Crystal	Symmetry	Theory	Result
Cr₃AsN	I4/mcm, No. 140	DFT (r2SCAN)	log moment slope with log volume 1.60; hydrostatic bulk modulus 151 GPa
C₂₁H₁₄F₂O₂	P1̄, No. 2	r²SCAN+rVV10	electrons per atom (filled shells, F 2p) 5.3; band centre from the valence band top (filled shells, F 2p) -6.15 eV
ZnB₂C₈N₈	P3̄m1, No. 164	r²SCAN+rVV10	bulk over shear modulus 2.64; longitudinal sound speed 4.36 km/s; transverse sound speed 2.19 km/s; mean sound speed 2.45 km/s; Debye temperature 297 K; minimum lattice thermal conductivity 0.80 W/(m K)
K₄InPu₃O₁₂	P1̄, No. 2	r²SCAN+U	electrons per atom (filled shells, K 3p) 5.9; band centre from the valence band top (filled shells, K 3p) -12.07 eV; electrons per atom (filled shells, In 5s) 0.6; band centre from the valence band top (filled shells, In 5s) -5.40 eV; electrons per atom (filled shells, In 5p) 0.7; band centre from the valence band top (filled shells, In 5p) -3.51 eV
LiZn2Mn3O8	C2/m	r²SCAN+U	volume 10.0 Å³ per atom
Sr₂BiS₄	Pbam, No. 55	r²SCAN+rVV10	states at Fermi level with spin-orbit coupling 0.53 per eV per atom
ZrAu2Zn2	Cmcm	DFT (r2SCAN)	volume 17.1 Å³ per atom
Fe₅Co₂	I4/mmm, No. 139	DFT (r2SCAN)	magnetic moment 2.46 μB per atom
ScZrCoZn	F4̄3m, No. 216	DFT (r2SCAN)	formation energy -0.31 eV per atom
RhPd₆Pt	P4/mmm, No. 123	DFT (r2SCAN)	sizes of spin moments (with spin-orbit coupling, Rh) 1.26 μB; sizes of spin moments (with spin-orbit coupling, Pt) 0.32 μB; net spin moment (with spin-orbit coupling) 3.86 μB per formula unit
TiNbN₂	P4/mmm, No. 123	DFT (r2SCAN)	absorption of a small sphere in water (400 to 700 nm) 45 μm²/μm³; absorption of a small sphere in water (700 to 1350 nm) 0.98 μm²/μm³
La₃CuAl₃	C2/m, No. 12	DFT (r2SCAN)	elastic constant (C11) 99.5 GPa; elastic constant (C12) 28.8 GPa; elastic constant (C13) 34.1 GPa; elastic constant (C22) 88.3 GPa; elastic constant (C23) 31.2 GPa; elastic constant (C33) 84.7 GPa
YMgCrS₄	Imma, No. 74	DFT (r2SCAN)	magnetic moment 0.00 μB per atom
Ca₂ZrWO₆	P2₁/c, No. 14	r²SCAN+U shifted to the HSE06 gap	refractive index at long wavelengths 2.24; electronic permittivity 5.01; refractive index at 589 nm 2.22; birefringence at long wavelengths 0.049; birefringence at 589 nm 0.165; onset of direct absorption at 1 per μm 1.62 eV
Y2B5	C2/c	DFT (r2SCAN)	formation energy -0.66 eV per atom
La₄Ni₃RuSi₄	P4̄m2, No. 115	DFT (r2SCAN)	electrons per atom (filled shells, La 5d) 2.4; band centre from the Fermi level (filled shells, La 5d) -2.18 eV; electrons per atom (filled shells, La 4f) 0.2; band centre from the Fermi level (filled shells, La 4f) -2.00 eV; electrons per atom (filled shells, Ni 3d) 8.8; band centre from the Fermi level (filled shells, Ni 3d) -2.40 eV